Simulation summary

| compound | symmetry | method | remark | E_form [eV per atom] |
|---|---|---|---|---|
| Nb5Pt | Cmmm | PET-OMat-S (machine-learned potential) | - | -0.24 |
| Nb4SiGeC2 | P-6m2 | SG4 | - | -0.68 |
| CdTaN2 | P4/mmm | RPA@r²SCAN | - | -0.08 |
| NaAlAsH | P63mc | r2SCAN | - | -0.55 |
| CuIrS2 | P21/m | N12 | doubtful | -0.24 |
| Cd5S2Se2Te | R3m | HSE06 | - | -0.71 |
| HfGe3Zr4N2 | Fmmm | PBEsol | - | -0.44 |
| Mg2Cd5S7 | R3m | r2SCAN | - | -1.06 |
| Y3Sc5O4 | C2 | optB86b-vdW | doubtful: it includes the strain energy of another functional's geometry | -2.09 |
| BaSrNF | R3m | LDA | - | -2.02 |
| Cu6Al2B | Fm-3m | PET-MAD-S 1.6 (machine-learned potential) | - | 0.03 |
| Ca3Hf3Sb2P4 | P-1 | r2SCAN | - | -1.22 |
| BeMn2O8 | P-3m1 | rVV10 | - | -1.48 |
| BaSn2F6 | Immm | PBEsol | - | -2.75 |
| WNi2Pt2 | C2/m | LDA | - | -0.26 |
| IrPt2Cu | Pmmm | RPA@r²SCAN | doubtful: it includes the strain energy of another functional's geometry | -0.01 |